Computed values

According to PBEsol ΔSCF on r2SCAN+rVV10 geometries, a surface Mg atom (bonded to 5 O, and to O of the adsorbate; 0.1 Å above the adsorbate-free surface's top heavy atom; one of 2 alike) beside intact adsorbed MoO2Cl2 on bare MgO(100) (coverage 0.71 per nm²) (remark: its lab check passed, but had no case like this; a bond of the surface opens) has a Mg 2p3/2 CLS relative to the substrate component of 0.68 eV.